## rhombohedral Zr3TeSe2 (R32)
r²SCAN results
ΘD (elastic): 368.3 K

## SnSi3C2Ge2 (P3m1), neutral C vacancy (site 1 of 4), 48-atom cell, from the pure elements
r²SCAN results
E_f: 0.65 eV

## tetragonal Ba3Pt4Sn4 (I-42m), Ca substitutional on Ba (CaBa), 1 of 9 replaced
HSE results
electronic density of states near the Fermi level (within about 0.4 eV): 0.509 states/eV per atom

## orthorhombic La2Pd4As3Te (C222)
GGA-PBEsol results
electronic density of states near the Fermi level (within about 0.4 eV): 0.464 states/eV per atom

## Sn2SiTe2SeS (Cm)
r²SCAN results
remark: doubtful: the cell and its end members may not have kept one structure
E_mix (ref. Sn2SiSe3S and Sn2SiTe3S, both Cm): 19.05 meV/atom

## Sc2InAl3N6 (P-3m1), B substituting for Al (site 2 of 2), 1 in 12
HSE results
calculated widest DOS gap near the Fermi level EF: 1.591 eV
calculated E_gap (HOMO-LUMO): 1.591 eV

## trigonal SiC (P3m1), Li substitutional on Si (LiSi) (site 5 of 5), 1 of 35 replaced
HISS results
remark: doubtful
calculated widest DOS gap near the Fermi level EF: 1.315 eV
experimental value: undoped SiC (4H, P63mc): band gap = 3.26 eV (300 K)

## trigonal PtCu4Ga(10-10) (P-3m1), 7.2-Å-thick slab
AM05 results
WF: 4.81 eV

## rhombohedral Pt3AuSb8 (R-3), Sn substitutional on Sb (SnSb) (next to 1 Au, 2 Pt and 1 Sb), 1 of 16 replaced
HSE results
remark: doubtful: it includes the strain energy of another functional's geometry
substitution energy: -0.10 eV

## 1T-TaS2 (P-3m1), Cu substitutional on Ta (CuTa), 1 of 9 replaced
rVV10 results
substitution energy: 2.53 eV

## tetragonal SrMoO4, Ni substitutional on Mo (NiMo), 1 of 4 replaced
PBEsol+DMFT results
maximum long-time d-shell magnetic moment in the paramagnetic phase: 0.069 Bohr magnetons
max. instantaneous d moment: 1.299 Bohr magnetons

## rhombohedral Sc4Hf3TaN8 (R-3m), S substitutional on N (SN) (next to 3 Hf and 3 Sc), 1 of 16 replaced
GGA-PBEsol results
substitution energy: 2.62 eV

## NiCu4 (I4/m), (110) surface, 4.0 Å film
DFT-LDA results
WF: 4.85 eV

## N2S3Cl2 (P21), sheet, 2 layers
HSE03 results
calculated lowest direct bandgap: 2.539 eV
harmonic mean of the directional hole effective masses: 1.784 m₀

## cubic ZrCu4Al (F-43m)
HSE results
bulk modulus B: 132 GPa

## Fe2Pd8Sb (C2/m), (001) surface, 11.8 Å film
r²SCAN results
mean nearest-neighbor separation: 2.594 Å
vertical distance between the film's topmost and bottommost nuclei: 11.04 Å
separation of the closest pair of atoms: 2.474 Å